| crystal | case | theory | remark | mean static electronic polarizability [Å³] |
|---|---|---|---|---|
| gaseous Cu(acac)(PMe3) | name: (acetylacetonato)(trimethylphosphine)copper | ωB97M-V without VV10//ωB97X-D3(BJ) | not checked against measurements | 23.9 |
| gaseous Si(OMe)3(dmp) | name: (3-dimethylaminopropyl)trimethoxysilane | ωB97M-V without VV10//ωB97X-D3(BJ) | not checked against measurements | 21.2 |
| gaseous ScCl2(NMe2) | name: dichloro(dimethylamido)scandium | ωB97M-V without VV10//ωB97X-D3(BJ) | not checked against measurements | 14.5 |
| gaseous La(NH2)(NEtMe)2 | name: amidobis(ethylmethylamido)lanthanum | ωB97M-V without VV10//ωB97X-D3(BJ) | not checked against measurements | 23.3 |
| gaseous MgCpCl | name: chloro(cyclopentadienyl)magnesium | ωB97M-V without VV10//ωB97X-D3(BJ) | not checked against measurements | 12.8 |
| gaseous Fe(CO)3(py) | name: tricarbonyl(pyridine)iron | ωB97M-V without VV10//ωB97X-D3(BJ) | not checked against measurements | 21.8 |
| gaseous SbMe2(tBu) | name: (tert-butyl)dimethylantimony | ωB97M-V without VV10//ωB97X-D3(BJ) | not checked against measurements | 18.1 |
| gaseous Mg(SiMe3)Cl | name: chloro(trimethylsilyl)magnesium | ωB97M-V without VV10//ωB97X-D3(BJ) | not checked against measurements | 17.2 |
| gaseous IrCp(CO)(thf) | name: carbonyl(cyclopentadienyl)(tetrahydrofuran)iridium | ωB97M-V without VV10//ωB97X-D3(BJ) | not checked against measurements | 23.0 |
| gaseous NbF5(NMe3) | name: pentafluoro(trimethylamine)niobium | ωB97M-V without VV10//ωB97X-D3(BJ) | not checked against measurements | 13.1 |